Computed values

Crystal; Symmetry; System; Method; Λ_median of heat-carrying phonons [nm]; Thermal-conductivity-weighted median phonon group velocity [km/s]; Median relaxation time τ of the heat carriers [ps]
La4O4Se2S; Amm2, #38; at 300 kelvin; r2SCAN; 14; 2.2; 7.8
CoSi(BO3)2; R-3, #148; at 300 kelvin; r2SCAN+U; 50; 5.1; 8.8